Computed values

SevenNet-0 (machine-learned potential) run on Li2 Nb1 O6 Sb1 [#146], ordering with R3 symmetry, 54% of pairs unlike finished: total energy with respect to the R3 configuration with 46% unlike-atom pairs = 16.61 meV per atom
DFT (PBEsol) run on Li2NbBiO6 [R3], R3 order with 54% unlike pairs finished: total energy with respect to the R3 configuration with 46% unlike-atom pairs = 41.69 meV per atom